* La2Au7Al3 (P2/m): DFT (r2SCAN) states at Fermi level with spin-orbit coupling 0.44 per eV per atom
* Bi3La (I4/mmm, tetragonal): r²SCAN+rVV10 states at Fermi level with spin-orbit coupling 0.64 per eV per atom
* Au2BiPd9 (P4/mmm, tetragonal): DFT (r2SCAN) states at Fermi level with spin-orbit coupling 0.76 per eV per atom
* Al4Ir2LaRu (R-3m, rhombohedral): DFT (r2SCAN) states at Fermi level with spin-orbit coupling 0.42 per eV per atom, cohesive energy with spin-orbit coupling 5.48 eV/atom
* Hf2NPt (Cmcm, orthorhombic): DFT (r2SCAN) states at Fermi level with spin-orbit coupling 0.59 per eV per atom, cohesive energy with spin-orbit coupling 6.94 eV/atom
* AsBa2BiZn (Cmc21, orthorhombic): r²SCAN+rVV10 states at Fermi level with spin-orbit coupling 0.013 per eV per atom
* Al3Au4La2Mg (P-4m2, tetragonal): DFT (r2SCAN) states at Fermi level with spin-orbit coupling 0.65 per eV per atom
* CoNi4Ta (F-43m, cubic): DFT (r2SCAN) states at Fermi level with spin-orbit coupling 0.53 per eV per atom, cohesive energy with spin-orbit coupling 5.24 eV/atom
* AlHf4N2S (P-6m2, hexagonal): DFT (r2SCAN) states at Fermi level with spin-orbit coupling 0.32 per eV per atom, cohesive energy with spin-orbit coupling 6.42 eV/atom
* Mg2PuSb2 (P-3m1, trigonal): r²SCAN+rVV10 states at Fermi level with spin-orbit coupling 0.46 per eV per atom
* In3La10Te3 (P-62m, hexagonal): DFT (r2SCAN) states at Fermi level with spin-orbit coupling 0.82 per eV per atom
* CeTcIrSi2 (I-4m2): DFT (r2SCAN) states at Fermi level with spin-orbit coupling 0.77 per eV per atom
* GaHfTa2N2 (P63/mmc): DFT (r2SCAN) states at Fermi level with spin-orbit coupling 0.35 per eV per atom
* Ag2IrLa3 (Cmmm, orthorhombic): DFT (r2SCAN) states at Fermi level with spin-orbit coupling 0.82 per eV per atom
* IrMoNb14 (P4/mmm, tetragonal): DFT (r2SCAN) states at Fermi level with spin-orbit coupling 0.96 per eV per atom
* AgLa2Ni3Sb4 (P-4m2, tetragonal): DFT (r2SCAN) states at Fermi level with spin-orbit coupling 0.36 per eV per atom